Computed values

Compound & System & Functional & Remark & Polymorph energy of the bulk from which the slab was cut, measured from the monoclinic (P21/c) bulk [meV per cation] \\
\hline
a free-standing (001) film of 4 cation layers cut from polar orthorhombic (Pca21) ZrO2 & polar axis c, with 2 H2O taken up on each face per 27 Å² cell, faces named by its polarization as cut & one-shot HSE06 on r2SCAN+rVV10 orbitals and geometries & not checked against measurements & 62.4 \\
freestanding (001)-oriented Hf$_{0.5}$Zr$_{0.5}$O$_2$ thin film 8 cation layers thick, cut from the ferroelectric orthorhombic Pca2_1 phase & polar axis c, Hf and Zr in alternate planes, with 2 × (O replaced by 2 F) on each face per 26 Å² cell, faces named by its polarization as cut & PBEsol on r2SCAN+rVV10 geometries & not checked against measurements & 55.8 \\